First-principles data

Compound	Case	Method	Remark	Energy barrier measured from the isolated adsorbed reactants [eV]
elementary step cod* + O* → cyclo[CCH2CH2CHCHCH2CH2CH]* + OH* on the Ir(100) surface	cod: 1,5-cyclooctadiene	r2SCAN+rVV10//rev-vdW-DF2	the same calculation in rev-vdW-DF2 missed its lab check	0.76
Langmuir–Hinshelwood step MoOCl4* + Al* → MoOCl3* + AlCl* on the (110) surface of Mo precovered with 14.3 Al per nm²	supercell area of 1.12 nm²	RPBE//rev-vdW-DF2	it may split as it lands; only an estimate, as no saddle converged	0.82